- BeAl (P-6m2), at 2 GPa: r2SCAN volume 12.4 Å³ per atom
- VNbCN (P3m1), -3% isotropic strain within the (0001) plane: r2SCAN volume 9.4 Å³ per atom
- In$_3$GaO$_6$ (R3), -2% isotropic strain within the (0001) plane: PBEsol volume 11.7 Å³ per atom
- In$_3$PAs$_2$ (P3m1), -2% strain applied along the [0001] axis: PBE volume 28.3 Å³ per atom